[DFT (PBEsol)] In7PAs4Sb2 (R3m), (10-10) biaxial strain, ε = +3%: strain energy = 14.71 meV atom⁻¹, mean biaxial stress (tension positive) = 2.643 GPa
[DFT (PBEsol)] PtZr3Hf3Sb2 (P-62m), (11-20)-plane biaxial strain: +1%, cell clamped out of plane: D(E) averaged from about 0.2 eV below to about 0.2 eV above E_F = 0.624 states/eV per atom, strain energy = 3.864 meV atom⁻¹, mean biaxial stress (tension positive) = 2.887 GPa
[rVV10] C22F14 (P21/c), -3% biaxial strain in the (010) plane, other dimensions held: electron effective mass m* = 1.66 mₑ
[r2SCAN meta-GGA] K2Sc2O2TeS (Pmm2): theoretical density = 2.890 g/cm3, ⟨d_NN⟩ = 2.340 Å, unit-cell parameter a = 3.634 Å, b-axis lattice constant = 4.706 Å, cell length c = 12.09 Å, average Sc-site bond length (2 nearest neighbors) = 2.015 Å
[PET-OMat-S+D3(BJ) (machine-learned potential)] Zn5CdS6 (R3): volume per atom = 20.3 Å3/atom
[HSE06 hybrid DFT] perovskite FeSrO3: D(E) averaged from about 0.2 eV below to about 0.2 eV above E_F = 0.081 states/eV per atom, DOS spin polarization near E_F = 100 %, maximum local spin moment = 3.638 μ_B; vs measured: ordered moment = 2.7 μB (cubic perovskite, for Fe, spiral order, near-stoichiometric oxygen)
[B1WC] F (I4/m): calculated minimum direct band gap = 5.965 eV
[r2SCAN+rVV10] CdPb3Se4 (Amm2), P = 3 GPa: unit-cell parameter a = 8.612 Å, b-axis lattice constant = 4.075 Å, cell length c = 11.71 Å, theoretical density = 8.481 g/cm3, ⟨d_NN⟩ = 2.787 Å, shortest center-to-vertex distance in the Se coordination polyhedron = 2.660 Å
[TM] Pt2Zn4GaSi (P-62m) (remark: doubtful: it includes the strain energy of another functional's geometry): formation energy per atom = -0.39 eV/atom
[SCAN] KClF6 (R-3m) (remark: doubtful): electron effective mass m* = 1.99 mₑ
[DFT (PBEsol)] ordered Mg0.25Zn0.75Pt (I4/mmm), (100) biaxial strain, ε = +1.2%: volume per atom = 14.4 Å3/atom
[r2SCAN meta-GGA] Mg3BN3 (P4/mmm): lowest zone-center optical phonon frequency (negative if imaginary) = 152.2 cm⁻¹